formula & space group & method & mean atomic volume [Å^3/atom] \\
\hline
CSc$_6$Si$_2$ & #225 & DFT (PBEsol) & 18.1 \\